| compound | system | functional | remark | log10 of the first-order rate constant in s⁻¹ for barrier crossing from the adsorbed state at 300 °C | log10 of the first-order rate constant in s⁻¹ for barrier crossing from the adsorbed state at 400 °C |
|---|---|---|---|---|---|
| α-quartz SiO2(0001) with 9.7 geminal silanols per nm² | reaction O-H* + WF6 → O-WF5* + HF (first ligand exchange), lateral cell size 1.44 nm² | transition-state theory on HSE06-D3(BJ)//r²SCAN+rVV10 with a ωB97M-V cluster correction | r2SCAN+rVV10 missed its lab check on barriers; a lower path may exist | 3.7 | 4.7 |